First-principles data

Formula	Symmetry	Functional	net spin moment [μB/atom]
MgAl2SiN4	I-42m	HSE06 hybrid DFT	0.0